{"formula": "Heusler VMn2Al", "sg": "Fm-3m", "case": "(110) surface, 6.1 Å film", "xc": "r²SCAN", "remark": "doubtful", "net moment [μB per atom]": 1.2}
{"formula": "HfZr7C3N5", "sg": "Cm, #8", "xc": "PET-OMat-S (machine-learned potential)", "energy of formation [eV per atom]": -1.5}